[rev-vdW-DF2] layer of atomic F on the Cu(111) surface, 9.9 fluorine atoms per square nanometer (remark: this method missed its lab check on pure metals): mean adsorption energy per F atom (F taken from gaseous HF minus ½ H2, negative if exothermic) = -0.10 eV
[RPBE//rev-vdW-DF2] PH_ads → H_ads + P_ads on the (110) surface of molybdenum: barrier height from the adsorbed reactant to the transition state = 0.20 eV
[PBE0-D3(BJ)//ωB97X-D3(BJ)] gas-phase I⁺ formation via e⁻ + SnI → Sn + I⁺ + 2e⁻ (remark: not checked against measurements; an atom's spin-orbit lowering may be too small): minimum energy thermochemically required for the reaction at 0 K = 13.20 eV
[HSE06 on r2SCAN geometries] amorphous In-Zn oxide (In:Zn = 1:1), O atom (of those within 4 Å) whose 1s level changes most at interstitial H (charge -1) (remark: such values missed their lab check; a learned potential made the glass; some sites may ionize in a larger cell; some sites include a lasting rearrangement of the glass; most sites probably have a lower form): ¹⁷O C_Q magnitude (mean of 16 sites) = 3.37 MHz, minimum absolute nuclear quadrupole coupling constant C_Q of oxygen-17 among 16 sites = 1.42 MHz, ¹⁷O NMR quadrupolar coupling magnitude abs(C_Q), highest of 16 sites = 6.18 MHz, SD (1σ) of abs(C_Q) for ¹⁷O over 16 sites = 1.29 MHz, unsigned ¹⁷O QCC (C_Q), avg. of the 3 O(2 In, 1 Zn) sites = 5.45 MHz, unsigned ¹⁷O QCC (C_Q), avg. of the 4 O(2 In, 2 Zn) sites = 2.38 MHz
[HSE06-D3(BJ)//r2SCAN+rVV10] clean GaAs(001)-c(4×4)β, reaction AsH3(g) → AsH2* + H* (dissociative adsorption) at the two atoms of one dimer (bare As and bare As), the dimer is the middle one of its block, 1.28 nm² cell (remark: r2SCAN+rVV10 missed its lab check on barriers; other bonds change too): reverse barrier = 0.55 eV
[rev-vdW-DF2//r2SCAN+rVV10] amorphous HfO2 with 6.7 F per nm², reaction Hf* + 4 F* + 2 SiI4(g) → Hf vacancy + HfF2I2(g) + 2 SiFI3(g) at a top Hf atom (originally bonded to 5 F and 1 O), 1.19 nm² cell (remark: r2SCAN+rVV10 missed its lab check on which materials etch; one patch of a glass that a learned potential made; the surface is metastable, as it has a lower form): overall reaction energy, normalized per atom removed = 3.13 eV
[r2SCAN-D4/SMD//B3LYP-D4 with no outer waters] substitution of NH₂OH for H₂O in aqueous [Cu(H₂O)₆]²⁺ to form [Cu(NH₂OH)(H₂O)₅]²⁺, ligand, in any protonation state: hydroxylamine (remark: the same calculation in ωB97M-V/SMD missed its lab check; the method's mean absolute error on like measurements is 8.8 log units): lg K for complex formation at 25 °C = 6.8
[r2SCAN on r2SCAN+rVV10 geometries] OH-terminated amorphous InGaZnO₄ (6.9 OH nm⁻²), surface Zn atom (bonded to 3 O, and to N of the adsorbate; 1.0 Å below the adsorbate-free surface's top heavy atom) beside intact adsorbed SiMe2(NMe2)2, adsorbed at a surface density of 0.86 × 10¹⁴ per cm² (remark: one small patch, and a learned potential made the glass; the surface is metastable, as it has a lower form; a bond of the surface opens): ground-state QTAIM charge of Zn = 1.27 e, atoms-in-molecules (AIM) charge on Zn with the core vacancy present and its charge counted = 1.86 e
[transition-state theory on r2SCAN+rVV10] unpassivated clean AlN(10-10) surface, reaction N2H4(g) → N2H3* + H* (dissociative adsorption; N2H3 goes to the Al atom and H to the N atom) at two bonded surface atoms (bare Al and bare N), surface supercell of 1.23 nm² (remark: this method missed its lab check on barriers): log10(k/s⁻¹) from the adsorbed state at 1100 °C = 11.7, log10(k/s⁻¹) from the adsorbed state at 1350 °C = 11.9, log10(k/s⁻¹) from the adsorbed state at 1600 °C = 12.1
[transition-state theory on r2SCAN+rVV10] clean (110) facet of W, reaction AlMe2(OiPr) → AlMe(OiPr)* + Me* (AlMe2(OiPr) = isopropoxodimethylaluminium) at a full inhibitor layer of butanethiol (bound by BuSH → C4H9* + S* + ½ H2; 2.7 per nm²), in-plane cell area 1.48 nm², pressure of the gas 10 Pa (remark: not checked against measurements; from a constrained structure, not a true saddle; the inhibitors move aside, over an unknown barrier; the top may be a constrained point on the way into the layer; with estimated vibrations): log10(A / s⁻¹) for the reaction from the adsorbed state at 250 °C = 13.5, decadic logarithm of the rate coefficient in s⁻¹ for reaction out of the adsorbed state at 250 °C = 6.2
[HSE06-D3(BJ)//r2SCAN+rVV10 with a CCSD(T) cluster correction] amorphous SiO2 with 1.4 free OH per nm², etch step (*O)3Si(OH) + HCl(g) → (*O)3SiCl + H2O(g) (HCl replacing OH), at the Si that starts bonded to O at 1.62, O at 1.63, O at 1.65 and O at 1.66 Å, whose 1.62 Å bond breaks, 1.45 nm² cell (remark: not checked against measurements; one patch of a glass that a learned potential made; one site of one small amorphous model; the surface is metastable, as it has a lower form): adsorption energy E_ads before reaction (negative = exothermic) = -0.35 eV, net energy change from isolated reactants to isolated products = 0.15 eV, adsorbed product complex energy with respect to the isolated reactants = 0.13 eV, desorption energy of the gas-phase product = 0.02 eV
[r2SCAN molecular dynamics] Si (space group Fd-3m), recoiling Si atom, bonded to 4 Si, 144-atom cell at 0 K, kicked about 3° off [-3-1-1], 57° from pointing at a bonded neighbour, on a line that passes 0.2 Å from the Si atom 4.5 Å ahead, one trajectory after a recoil of 22.6 eV: E_kin of the PKA at 3.63 fs = 21.43 eV, E_kin of the PKA at 5.5 fs = 20.25 eV, E_kin of the PKA at 7.42 fs = 19.00 eV, E_kin of the PKA at 11.45 fs = 17.10 eV, E_kin of the PKA at 16.72 fs = 15.84 eV, E_kin of the PKA at 24.66 fs = 10.78 eV
[PBEsol ΔSCF on r2SCAN+rVV10 geometries] NiSi(010) (clean surface, Pnma indexing, b = shortest axis), surface Si atom (bonded to 4 Ni and Si, and to O of the adsorbate; 0.1 Å above the adsorbate-free surface's top heavy atom) beside intact adsorbed acetic acid, adsorbed at a surface density of 0.89 × 10¹⁴ per cm² (remark: its lab check passed, but had no case like this; the thin slab distorts; the surface is metastable, as it has a lower form; at best metastable, as a reacted form is lower): Si 2p3/2 BE (vs. EF, one-point calibration to experiment) = 100.03 eV, EB(Si 2p3/2) − EB(substrate Si 2p3/2) = 0.26 eV
[harmonic transition-state theory on rev-vdW-DF2] Rh(acac)2(ad) → Rh(CH₃C(O)CHC(CH₂)O)(acac)(ad) + H(ad) on the (111) face of rhodium, acac: acetylacetonate (remark: this method missed its lab check on barriers): log10(kf/s⁻¹) at 200 °C = 10.5, log10(kf/s⁻¹) at 300 °C = 11.1, log10(kf/s⁻¹) at 400 °C = 11.5, log10 of the reverse rate constant in s⁻¹ at 300 °C, per site at unit coverages = 6.5
[ωB97X-D3(BJ)] gaseous Ti(NMe2)(OH)3⁺, doublet, cation of: (dimethylamido)trihydroxotitanium: vibrational zero-point energy = 3.262 eV
[harmonic transition-state theory on optB88-vdW//rev-vdW-DF2] AlH₂Cl(a) → AlHCl(a) + H(a) on RhAl(110)-Al/Rh (remark: the same calculation in rev-vdW-DF2 missed its lab check on barriers; an earlier saddle may be higher): log10(kf/s⁻¹) at 200 °C = 12.9, log10(kf/s⁻¹) at 300 °C = 12.9, log10(kf/s⁻¹) at 400 °C = 12.9, log10 of the reactive uptake coefficient per gas-surface collision at T = 300 °C = 0.0
[RPBE] α-moly disilicide, Ga_Mo (remark: not checked against measurements): relaxation volume = 6.1 Å3, strain derivative of the formation energy under tensile biaxial strain in the (001) plane = -207 meV/%, slope of defect formation energy vs. axial tensile strain, uniaxial stress in the [100] direction = -78 meV/%
[r²SCAN] La-doped wurtzite Al₀.₇₅Sc₀.₂₅N with La on 8.33% of cation sites, (0001)-oriented film at +3% biaxial strain, single Al₃₂Sc₁₂La₄N₄₈ special quasirandom structure (remark: not checked against measurements): basal-plane static dielectric constant at fixed strain = 11.40, static dielectric constant along c at fixed strain = 17.09
[ωB97M-V/C-PCM//B3LYP-D4] the aqueous cleavage of the Si-N bond of Si(OH)3-N(SiH3)2 (a cluster model of silicon nitride) by HF with H3PO4, 3 further explicit waters, etchant at 1 mol/L, its parts already together, associative path (remark: this method missed its lab check; ωB97M-V's Si-N barriers are far below those from measured etch rates): Gibbs free energy barrier at 25 °C (largest rise from the reactants or any preceding minimum) = 62.8 kJ/mol, per-bond log10 TST rate (rate in s⁻¹) for 1 M preassociated etchant at T = 25 °C = 1.8
[PBEsol] polar orthorhombic (Pca21) Hf0.5Zr0.5O2 with Ga on 6.25% of the cation sites and Ta on 6.25% of the cation sites, stress-free, one quasi-random Hf14Zr14Ga2Ta2O64 cell, uniform polarization reversal with the polar and spacer layers swapping roles (remark: the same calculation in r2SCAN+rVV10 missed its lab check; another path to the same state is lower; real films switch at far lower fields): intrinsic coercive field from the maximum slope of the switching path, forward = 12.4 MV/cm, intrinsic coercive field for backward switching, from the steepest slope of the energy path = 11.1 MV/cm
[ωB97M-V//r2SCAN+rVV10] MgCl2(10-14), reaction Mg(TMEDA)* + 2 Cl* → Mg vacancy + MgCl2(TMEDA)(g) (TMEDA = tetramethylethylenediamine) at a top Mg atom (originally bonded to 5 Cl), 1.56 nm² cell (remark: not checked against measurements): desorption energy of the volatile etch product = 2.79 eV
[r2SCAN+rVV10] freestanding (001)-oriented film of TiO₂ in the α-PbO₂ structure (Pbcn, 2 cation layers thick), orientation given in the axes of a 4.5 × 5.5 × 4.9 Å cell, both faces clean (remark: not checked against measurements; these methods wrongly put other TiO2 phases below rutile): bulk energy of the corresponding polymorph with respect to rutile (P42/mnm) = -26.6 meV per cation
[r2SCAN+rVV10 with PBEsol's Born charges and ε∞] perovskite-phase SrTiO₃, (110) film clamped to the lattice of CaRuO3, space group Imm2, pseudocubic axes a ≤ b, single domain at 0 K and fixed strain (remark: this method missed its lab check; functionals disagree on whether it's polar; seems to include a switch that may be irreversible; the cell is polar, so this may be a frozen ferroelectric's response; r2SCAN+rVV10 missed a lab check of how strain shifts anatase's soft mode; omits the quantum motion that keeps real SrTiO3 non-polar): out-of-plane polarization change ΔP⊥ under a field of 1 MV/cm applied in the softer sense = 27.14 μC/cm², energy-storage density W at 1 MV/cm normal to the film in the softer sense = 5.81 J/cm³
[r2SCAN-D4//ωB97X-D3(BJ)] ion-pair production in the gas phase (e + MoOF₄ → MoOF₃⁺ + F⁻ + e) (remark: not checked against measurements): minimum energy thermochemically required for the reaction at 0 K = 10.30 eV